ZnSc₂O₄ in Fd3̄m, -2% (001) biaxial strain / GGA-PBE / calculated smallest direct gap: 3.076 eV
SrAuBi in P63/mmc, +1% biaxial strain in the (10-10) plane, other dimensions held / HSE (remark: doubtful: the step to a band edge, which was taken from another method's bands, may not hold here) / calculated band gap: 0.00 eV